Simulation summary

| compound | symmetry | system | method | remark | ionization potential [eV] |
|---|---|---|---|---|---|
| PbSnSe2 | - | sheet | rVV10 | doubtful | 5.66 |
| Ba2CuP2O8 | - | (001) film, about 13 Å thick | DFT-HSE06 | not the ground state | 6.71 |
| SbAsO3 | P21/c, no. 14 | two-dimensional (2D) nanosheet, number of layers: 2 | TM | - | 5.91 |
| magnesium tin arsenide (MgSn2As2) | R-3m, no. 166 | (11-20) face, 4.0 Å thick film | rVV10 | - | 4.64 |
| ZnIn4P4S | R3m, no. 160 | (11-20) face, 6.2 Å thick film | DFT-r2SCAN | - | 5.46 |
| copper aluminum telluride (CuAlTe2) | Pm, no. 6 | two-dimensional (2D) nanosheet, number of layers: 2 | rVV10 | - | 4.61 |
| Zr2N2Te | P63/mmc, no. 194 | (11-20) face, 7.3 Å thick film | DFT (LDA) | - | 5.23 |
| SbSe2 | - | S substituting for Se (3-fold site) in a sheet, 1 in 48 | mBEEF | - | 5.47 |